Simulation summary

DFT-PBEsol run on PtInGa (space group F-43m), (110) surface, 11.1 Å film (remark: doubtful: it includes the strain energy of another functional's geometry) finished: surface formation energy = 1.03 J/m²
DFT-PBEsol run on PbSnSeTe (space group R3m), (11-20) surface, 4.4 Å film finished: surface formation energy = 0.26 J/m²
DFT-PBE run on Zr2CN (space group P4/mmm), (110) surface, 11.5 Å film (remark: doubtful: it includes the strain energy of another functional's geometry) finished: surface formation energy = 1.43 J/m²
DFT-PBE run on rutile (titanium(IV) oxide), (100) facet, 11.5 Å film (remark: doubtful: it includes the strain energy of another functional's geometry) finished: surface formation energy = 0.67 J/m² [experiment: TiO2 (rutile, P42/mnm): mean surface energy = 2.2 J/m² (anhydrous surface)]
EAM (force field) run on PtAu2Cu9 (space group P-3m1), (0001) surface, 19.2 Å film finished: surface formation energy = 1.33 J/m²
DFT-PBEsol run on RuCoGeSi (space group No. 4), (001) facet, 4.7 Å film finished: surface formation energy = 2.05 J/m²
DFT-PBE run on TaNbAsP (space group Imm2), (100) surface, 8.4 Å film (remark: doubtful: it includes the strain energy of another functional's geometry) finished: surface formation energy = 2.38 J/m²
DFT-PBEsol run on Ge₂STe (space group No. 8), (010) facet, 6.0 Å film finished: surface formation energy = 0.43 J/m²
DFT-PBEsol run on Ge₃STe₂ (space group No. 8), (010) facet, 4.0 Å film finished: surface formation energy = 0.28 J/m²
LDA+U run on Mg₅ZnO₆ (space group No. 12), (100) facet, 19.0 Å film (remark: doubtful: it includes the strain energy of another functional's geometry) finished: surface formation energy = 1.19 J/m²
MACE-MPA-0+D3(BJ) (machine-learned potential) run on Mg3ZnO4 (space group C2/m), (010) surface, 4.5 Å film finished: surface formation energy = 2.40 J/m²
optB88-vdW run on Ca₂CuO₃ (dicalcium cuprate) (space group No. 71), (001) facet, 18.1 Å film finished: surface formation energy = 1.09 J/m²
MACE-MPA-0 (machine-learned potential) run on MgCu2O3 (space group Pmmn), (100) surface, 6.0 Å film finished: surface formation energy = 0.85 J/m²
DFT-PBE run on Ni₂AuAg (space group No. 12), (010) facet, 5.5 Å film finished: surface formation energy = 1.21 J/m²
DFT-PBEsol run on AgZn2 (space group P63/mmc), (10-10) surface, 13.1 Å film finished: surface formation energy = 1.07 J/m²
SevenNet-0+D3(BJ) (machine-learned potential) run on AgCuGa₂O₄ (space group No. 187), (112̄0) facet, 4.5 Å film finished: surface formation energy = 1.21 J/m²
MACE-MPA-0 (machine-learned potential) run on NiAs-type NiBi (space group P63/mmc), (11-20) surface, 6.2 Å film finished: surface formation energy = 0.82 J/m²
DFT (LDA) run on ZnSnN2 (space group P3m1), (11-20) surface, 6.8 Å film (remark: doubtful: it includes the strain energy of another functional's geometry) finished: surface formation energy = 1.42 J/m²
DFT-PBE run on YF₃ (yttrium(III) fluoride) (space group No. 164), (101̄0) facet, 6.8 Å film finished: surface formation energy = 0.34 J/m²
PBE+rVV10L run on ZrCuSiP (space group No. 129), (100) facet, 5.3 Å film (remark: doubtful: it includes the strain energy of another functional's geometry) finished: surface formation energy = 2.11 J/m²
DFT-PBEsol run on InBAs₂ (space group No. 160), (112̄0) facet, 7.6 Å film finished: surface formation energy = 0.21 J/m²
DFT-PBE run on Sn2Sb2SeTe4 (space group Cm), (010) surface, 6.1 Å film (remark: doubtful: it includes the strain energy of another functional's geometry) finished: surface formation energy = 0.09 J/m²
WC run on Pd (space group Fm-3m), (001) surface, 3.9 Å film (remark: doubtful: it includes the strain energy of another functional's geometry) finished: surface formation energy = 1.92 J/m² [experiment: Pd (fcc, Fm-3m): mean surface energy = 2.1 J/m²]
optB88-vdW run on Ba₂S₃ (space group No. 109), (110) facet, 8.3 Å film (remark: doubtful: it includes the strain energy of another functional's geometry) finished: surface formation energy = 0.60 J/m²